Simulation summary

Within DFT-PBEsol, Pt2AgCu5 [Cmmm] is found to have an average volume per atom of 13.0 A^3/atom.

rhombohedral Bi₂PbHfO₆ [R3̄] (at 3 GPa) was studied in r²SCAN+SOC, where its average volume per atom equals 15.8 A^3/atom.

Within PBE+U, tetragonal MnHg₂F₆ [P4₂/mnm] is found to have an average volume per atom of 16.2 A^3/atom.

rhombohedral GaAlO₃ [R3̄] (R3̄-ordered, unlike-pair fraction 38%) was studied in DFT-PBEsol, where its average volume per atom equals 9.1 A^3/atom.

Within r²SCAN+D3(BJ)-ATM, hexagonal BiNbC₂ [P6₃mc] is found to have an average volume per atom of 19.3 A^3/atom.

Within DFT (LDA), tetragonal Mg₂PbSbBr₃ [P4/mmm] is found to have an average volume per atom of 28.3 A^3/atom.

rhombohedral ScAlIn₂O₆ [R3] was studied in PET-OMAD-S (machine-learned potential), where its average volume per atom equals 11.2 A^3/atom.

Within PET-MAD-S 1.6 (machine-learned potential), tetragonal LaAgTa₂O₇ [I4̄m2] (-2% uniaxial deformation along [110]) is found to have an average volume per atom of 14.6 A^3/atom.

WMo6C7 [Cm] (-2% biaxial strain in the (100) plane) was studied in DFT-PBE, where its average volume per atom equals 10.1 A^3/atom.

Within DFT-PBE, monoclinic Y₃Sc₄N₇ [C2/m] (C2/m-ordered, unlike-pair fraction 52%) is found to have an average volume per atom of 12.9 A^3/atom.

cubic RuWMo₂ [Fm3̄m] was studied in rSCAN, where its average volume per atom equals 15.3 A^3/atom.

In2GaSbAs2 [Imm2] was studied in DFT-PBEsol, where its average volume per atom equals 28.4 A^3/atom.